Calculated properties

Sc$_{2}$La$_{2}$TeSe$_{5}$ (space group Amm2)
functional: r2SCAN+D4
density: 5.67 g/cm³
energy relative to the most stable decomposition products: 34 meV atom⁻¹

Ga$_{3}$Zn$_{2}$Rh$_{4}$ (space group I4/mmm)
functional: r²SCAN
density: 10.28 g/cm³
energy relative to the most stable decomposition products: 25 meV atom⁻¹
cohesive energy per atom: 4.31 eV per atom
D(E$_{F}$): 0.23 per eV per atom